Within mBEEF, CrB-type YGe(110) surface (thickness t = 3.9 Å) (remark: doubtful: it includes the strain energy of another functional's geometry) is found to have a surface energy of 1.57 J/m².
O2 Sn1(001) surface [Pnma, orthorhombic] (thickness t = 11.3 Å) was studied in MACE-MPA-0 (machine-learned potential), where its surface energy equals 0.65 J/m².
Within HSE06, Al1 Mg1 Ni2(110) surface [Fm$\bar{3}$m, cubic] (thickness t = 8.3 Å) (remark: doubtful: it includes the strain energy of another functional's geometry) is found to have a surface energy of 1.40 J/m².
Co1 Hf1 In1 Ir1(110) surface [F$\bar{4}$3m, cubic] (thickness t = 9.0 Å) was studied in HSEsol (remark: doubtful: it includes the strain energy of another functional's geometry), where its surface energy equals 2.15 J/m².
P1 Sr2(001) surface [Fd$\bar{3}$m, cubic] (thickness t = 9.3 Å) was studied in HSE06 (remark: doubtful: it includes the strain energy of another functional's geometry), where its surface energy equals 0.42 J/m².
Within r2SCAN, Ga1 Pt5 Zn4(101) surface [P4/mmm, tetragonal] (thickness t = 8.4 Å) (remark: doubtful: the cells may differ in a second way, such as a distortion that only some of them made, so their differences needn't come from the stated change) is found to have a surface energy of 1.61 J/m².
Ag1 Ca3 In2(110) surface [P4/mmm, tetragonal] (thickness t = 13.1 Å) was studied in vdW-DF-cx (remark: doubtful: it includes the strain energy of another functional's geometry), where its surface energy equals 0.79 J/m².
Within r2SCAN+SOC, Cd1 Mg1 S1 Se1(010) surface [Pm, monoclinic] (thickness t = 10.4 Å) (remark: doubtful: it includes the strain energy of another functional's geometry) is found to have a surface energy of 0.50 J/m².
full-Heusler Co$_{2}$MnGa(110) surface (thickness t = 6.0 Å) was studied in vdW-DF-cx (remark: doubtful: it includes the strain energy of another functional's geometry), where its surface energy equals 2.69 J/m².
Within WC, Sc1 Sn1 Sr1(100) surface [P4/nmm, tetragonal] (thickness t = 11.9 Å) (remark: doubtful: it includes the strain energy of another functional's geometry) is found to have a surface energy of 0.93 J/m².
The (110) surface of Y3Ru2Zn [P4/mmm] (4.8 Å film) was studied in PET-OMat-S (machine-learned potential), where its surface energy equals 1.07 J/m².
Within HSE06, Ag1 Zr5(101) surface [P4/mmm, tetragonal] (thickness t = 9.2 Å) (remark: doubtful: it includes the strain energy of another functional's geometry) is found to have a surface energy of 1.78 J/m².